DFT-r2SCAN run on Sc7ZrO4 [P1] finished: E_f = -2.08 eV/atom